Computed values

GaIr2MgSr2 [Ibam, no. 72] / r2SCAN / n(Ir 5d) per atom summed over filled states: 8.6 / Ir 5d-band center vs. EF (occupied states): -1.80 eV / n(Ga 4s) per atom summed over filled states: 1.4 / Ga 4s-band center vs. EF (occupied states): -6.47 eV / n(Ga 4p) per atom summed over filled states: 2.2 / Ga 4p-band center vs. EF (occupied states): -3.50 eV
InNb2Zn [P4/mmm, no. 123] / r2SCAN / shortest Nb–Nb bond length: 2.83 Å / first-neighbor distance r(Zn–In): 2.83 Å
CrHfN [P4/nmm, no. 129] / r2SCAN / absolute value of the nuclear quadrupole coupling constant of hafnium: 925 MHz / position of the highest-frequency peak in the hafnium NQR spectrum: 198 MHz / Vzz(N): 1.66 ×10²¹ V/m² / (Vxx − Vyy)/Vzz at the N site: 0.00 / absolute value of the nuclear quadrupole coupling constant of nitrogen: 0.821 MHz / position of the highest-frequency peak in the nitrogen NQR spectrum: 0.615 MHz
Pt5SbY [P4/mmm, no. 123] / r2SCAN / unscreened free-carrier plasma energy ħω_p: 2.86 eV / smallest eigenvalue of the unscreened plasma frequency tensor: 2.59 eV / lowest plasmon energy: 12.46 eV / solar absorptance αs (opaque): 40 % / visible light transmission (VLT) through a 10 nm film: 12 % / energy width ΔE of the hyperbolic window: 0.00 eV
Sr2Au2Sb [Immm] / r2SCAN+rVV10 / incompressibility: 55 GPa
AuGe4Pt2 [C2/m, no. 12] / r2SCAN / plasma energy ħω_p: 5.28 eV / square root of the mean-square Fermi velocity: 8.18 ×10⁵ m/s / λ × ρ0: 15.2 ×10⁻¹⁶ Ω m² / min. plasma freq.: 3.67 eV / ħω_p (max): 6.07 eV / ρ0λ along the best axis: 11.8 ×10⁻¹⁶ Ω m²
BaGePdSi2 [I4mm, no. 107] / r2SCAN / unscreened free-carrier plasma energy ħω_p: 4.90 eV / smallest eigenvalue of the unscreened plasma frequency tensor: 3.52 eV / lowest plasmon energy: 12.60 eV / solar absorptance αs (opaque): 42 % / visible light transmission (VLT) through a 10 nm film: 29 % / energy width ΔE of the hyperbolic window: 0.00 eV
Ba2OTe [Cmcm, no. 63] / r2SCAN+rVV10 / hole effective mass along the a axis: 0.23 m_0 / hole effective mass along c: 1.8 m_0 / m*h,b: 12 m_0